At the PET-OMAD-S (machine-learned potential) level, the (11-20) surface of Nb2AlC MAX phase (P63/mmc) (6.2 Å film) shows a surface energy of 2.64 J/m2.
According to DFT (PBEsol), a (1 0 0) slab of FeTa₂O₆ (P4₂/mnm) (4.8 Å slab) has a surface energy of 1.12 J/m2.
According to PW91, the (11-20) surface of Mg3HgSTe3 (P3m1) (6.7 Å film) (remark: doubtful: it includes the strain energy of another functional's geometry) has a surface energy of 0.29 J/m2.
According to PBEsol+D3(BJ), a (0 0 1) slab of neighborite (NaMgF₃) (8.0 Å slab) (remark: doubtful: it includes the strain energy of another functional's geometry) has a surface energy of 0.92 J/m2.
According to PET-OMat-S (machine-learned potential), the (110) surface of Ru2GeSi (P4/mmm) (8.3 Å film) has a surface energy of 1.35 J/m2.
At the DFT (PBEsol) level, the (100) surface of Co2NiSi6 (I4/mmm) (3.8 Å film) (remark: doubtful: it includes the strain energy of another functional's geometry) shows a surface energy of 1.84 J/m2.
When Pb (Fm-3m) is measured, the mean surface energy is 0.56 J/m² (generally measured just below melting point). According to MEAM (force field), a (0001) slab of hcp Pb (P6₃/mmc) (14.6 Å slab) has a surface energy of 0.35 J/m2.
According to PET-OMAD-S (machine-learned potential), the (111) surface of Zr3Al (Pm-3m) (5.1 Å film) has a surface energy of 1.62 J/m2.
When ZrO2 (tetragonal, P42/nmc) is measured, the mean surface energy is 0.9 J/m² (nanostructure, surface enthalpy, nanocrystalline samples, area from XRD crystallite size, oxide melt solution calorimetry). According to MACE-MPA-0+D3(BJ) (machine-learned potential), a (1 0 0) slab of tetragonal ZrO₂ (10.8 Å slab) has a surface energy of 1.26 J/m2.
According to PET-OMAD-S (machine-learned potential), a (1 0 0) slab of NbTa (Cmmm) (4.9 Å slab) has a surface energy of 2.50 J/m2.
According to DFT (PBEsol), a (0 1 0) slab of ZrAs₂ (Pnma) (7.3 Å slab) (remark: doubtful: it includes the strain energy of another functional's geometry) has a surface energy of 1.45 J/m2.
According to MACE-MPA-0 (machine-learned potential), a (101̄0) slab of Cu₂GaAlO₄ (P3̄m1) (7.6 Å slab) has a surface energy of 0.76 J/m2.
At the DFT (LDA) level, the (110) surface of B2 PdCu (Pm-3m) (6.4 Å film) shows a surface energy of 2.16 J/m2.
According to PET-OMat-S (machine-learned potential), the (110) surface of NbRuCoAl (P4mm) (8.7 Å film) has a surface energy of 1.94 J/m2.
In the lab, Fe (γ, Fm-3m) shows a mean surface energy of 2.1 J/m² (polycrystal). According to PET-OMat-S (machine-learned potential), a (0 0 1) slab of fcc Fe (3.5 Å slab) (remark: not the ground state) has a surface energy of 2.37 J/m2.
According to DFT (r2SCAN), a (1 1 0) slab of B1 ScS (14.6 Å slab) (remark: doubtful: it includes the strain energy of another functional's geometry) has a surface energy of 1.10 J/m2.